Computed values

With r2SCAN with semicore states, we obtain for a Ga atom (bonded to 4 O at 1.82 to 1.89 Å) (the highest in coupling of 3 such) in reduced-density amorphous InGaZnO$_4$ (ρ = 5.24 g cm⁻³) (defect-free, quenched sample 7) (remark: such values missed their lab check; a learned potential made the glass) a ⁷¹Ga quadrupolar coupling constant C_Q of 37.3 MHz.